First-principles data

With PBEsol, we obtain for TaMo2N3 [P-6m2] a lattice constant a of 2.856 Å, a lattice parameter c of 17.11 Å, a volumetric mass density of 11.39 g/cm3 and a mean nearest-neighbour distance of 2.174 Å.
With PET-OMat-S (machine-learned potential), we obtain for PdIrGeSi [Pmn21] a B0 of 168 GPa.
Calculations on CuMnO2 [P4/mmm] (pressurized to 3 GPa) with PBE yield a magnetic moment of 0.00 μB/atom.
With r2SCAN, we obtain for BVO4 [I-4] (remark: doubtful) a harmonic average of the effective mass of holes over crystal directions of 2.205 m_0.
Calculations on SnSb [P-6m2] with PET-OMAD-S (machine-learned potential) yield an enthalpy of formation of 0.10 eV per atom.
With r2SCAN, we obtain for PbTi2GeO6 [P4mm] an atomic volume of 13.2 Å³/atom.
Calculations on WSSe [P-3m1] (uniaxially strained by -2.4% along [1-100]) with PET-MAD-S 1.6+D3(BJ) (machine-learned potential) yield a lowest optical phonon frequency at Γ (imaginary shown as negative) of 19.60 cm^-1.
With PBEsol, we obtain for Ba2Ag2PBi [P-6m2] ((11-20) plane strained biaxially by +1.5%) an energy difference ΔE with respect to the unstrained lattice of 2.931 meV/atom and an average in-plane stress (tensile positive) of 1.050 GPa.
Calculations on PdNiSi4 [R-3m] (pressurized to 2.5 GPa) with rSCAN yield a DOS within ~0.2 eV of EF of 0.312 states/eV per atom.
With PBE, we obtain for MgCd5S3Te3 [Pm] ((001) plane strained biaxially by +2.4%) a maximum distance from Mg to its first-shell neighbors of 2.914 Å and an εzz (z normal to the (001) plane) of -1.819 %.
Calculations on Cd2PI [R3m] (-1.5% biaxial strain in the (0001) plane) with PBEsol (remark: without LO-TO splitting) yield a top zone-centre optical mode of 305 cm^-1.
Calculations on Mg3P2 [P-3m1] with GW (G0W0@PBE) yield a calculated Eg (direct) of 2.536 eV. In experiments on Mg3P2 (Ia-3), the band gap is 1.6 eV (approximate value).